Task: estimate the rev-vdW-DF2//r2SCAN+rVV10 result for N2O adsorbate on Si(111) with a complete Si–H termination layer (coverage 0.87 per nm², reacted: split into N2 (unbound) and O (on Si), 1 N-O bond opened) (remark: not checked against measurements; other products may be lower).
Answer: adsorption energy of the reacted state relative to the gas-phase molecule (negative if exothermic) -3.44 eV